DFT results

LuAuSe₂ in Pnma, orthorhombic by DFT-HSE06 -> calculated band gap 2.51 eV